Simulation summary

1. In5PAs2Sb2 (Cm), -3.6% biaxial strain in the (010) plane: PBEsol volume per atom 28.7 Å3/atom
2. TiSn₂S₆ (P-3m1, trigonal): PBE+D3(BJ) lattice parameter a 3.579 angstrom, lattice parameter c 17.16 angstrom, mass per unit volume 4.167 g/cm^3, mean nearest-neighbour distance 2.526 angstrom, shortest Ti nearest-neighbour distance 2.461 angstrom, maximum distance from Ti to its first-shell neighbors 2.461 angstrom
3. CsRbH₂ (P4/mmm, tetragonal): WC average electron effective mass 0.48 m₀
4. In₅PSb₄ (R3m, rhombohedral): PET-OMat-S (machine-learned potential) heat of formation -0.10 eV atom⁻¹